HSE06 predicts that Mg$_{2}$HgZnO$_{4}$ (#38) has a theoretical bandgap of 1.96 eV.

PBEsol gives Fe3Ga (I4/mmm) (remark: not the ground state) a theoretical bandgap of 0.00 eV.

LDA gives Ag$_{3}$Pt$_{3}$Si$_{2}$ (#47) a volume of 14.8 A^3/atom.

PBE gives ZnS (#186) (in the ZnSe lattice) a nearest-neighbor distance averaged over all atoms of 2.480 Å and an average distance from the S site to its 4 nearest neighbors of 2.485 Å.

PET-OMat-S (machine-learned potential) gives RuCoPtNi (#25) a volume of 12.8 A^3/atom.

r²SCAN gives Ti$_{4}$Pt$_{3}$NiGe$_{4}$ (#160) ((0001) plane strained biaxially by +1.5%) (remark: doubtful) an electron effective mass m* of 2.41 m0.

MACE-MPA-0+D3(BJ) (machine-learned potential) gives HfSSe (P3m1) (+0.5% biaxial strain in the (0001) plane) an E(ε) − E(0) of 0.536 meV per atom and an average of the two in-plane principal stresses (tension taken as positive) of 0.745 GPa.

PBEsol gives Cu3InAlO6 (R3m) a DOS within ~0.4 eV of E$_{F}$ of 0.628 states/eV per atom, a spin polarization near E$_{F}$ of -39.84 % and a largest single-site spin moment (m$_{max}$) of 0.553 μB.

revPBE predicts that HfWTe$_{8}$ (#89) has a DOS within ~0.2 eV of E$_{F}$ of 0.273 states/eV per atom.

PET-OMAD-S (machine-learned potential) gives Zr$_{2}$HfNb$_{2}$N$_{5}$ (#160) a lowest Γ-point phonon frequency excluding acoustic modes (imaginary reported as negative) of 94.39 cm⁻¹.

MACE-MPA-0+D3(BJ) (machine-learned potential) gives HfSnSSe$_{3}$ (#156) ((0001) plane strained biaxially by -2%) a volume of 23.6 A^3/atom.

revPBE predicts that HfTiCu2Ge2 (Cmmm) has a DOS within ~0.4 eV of E$_{F}$ of 0.370 states/eV per atom.

LDA predicts that rock-salt PbS (-1.5% uniaxial deformation along [001]) has a lowest Γ-point phonon frequency excluding acoustic modes (imaginary reported as negative) of 82.11 cm⁻¹.

MEAM (force field) gives MgAl$_{3}$ (#65) ((001) plane strained biaxially by -1.5%) (remark: without LO-TO splitting) a highest phonon wavenumber at q = 0 (without LO–TO splitting) of 339 cm⁻¹.

PBEsol predicts that Ni$_{2}$NBr (#115) has a DOS within ~0.2 eV of E$_{F}$ of 0.707 states/eV per atom.

PBEsol predicts that Zn2SSe (R3m) has a volume of 20.7 A^3/atom.

PW91 gives Ta$_{2}$O$_{5}$ (#65) (+2.4% uniaxial deformation along [010]) an E(ε) − E(0) of 5.868 meV per atom and a uniaxial tensile stress (negative in compression) of 5.690 GPa.

PET-OMat-S (machine-learned potential) gives LaGdB8C4 (I4/mmm) a C$_{44}$ of 66.66 GPa.

PBEsol gives LiMg$_{7}$ (#187) a volume of 22.0 A^3/atom.

PBEsol gives a freestanding sheet of TiSSe a nearest-neighbor distance averaged over all atoms of 2.444 Å, a thickness between the outermost atoms of 3.192 Å, a lattice parameter a of 3.392 Å, a unit cell dimension b of 5.910 Å and an average distance from the Ti site to its 6 nearest neighbors of 2.467 Å.

PBE predicts that CoNiSi$_{2}$ (#4) (+2% uniaxial deformation along [001]) has a DOS within ~0.2 eV of E$_{F}$ of 0.411 states/eV per atom, an E(ε) − E(0) of 2.523 meV per atom and a uniaxial tensile stress (negative in compression) of 3.742 GPa.

LDA gives Hf$_{3}$Ti$_{2}$NbN$_{6}$ (#38) (under +3.38% shear between [001] and [010]) a theoretical bandgap of 0.00 eV.

r²SCAN predicts that CuAgIn$_{5}$Sn (#99) (under 1 GPa) has a volume of 22.3 A^3/atom.

PBE gives La$_{2}$Y$_{2}$Lu$_{2}$O$_{9}$ (#156) (+1.2% uniaxial deformation along [0001]) a volume of 14.6 A^3/atom.